DFT results

[r2SCAN] zinc indium gallium selenide ZnInGaSe4 in #82: total (electronic + ionic) dielectric constant = 10.2
[r2SCAN] rock-salt InP, -0.5% isotropic strain within the (110) plane: lowest zone-center optical phonon frequency (negative if imaginary) = 157.6 cm^-1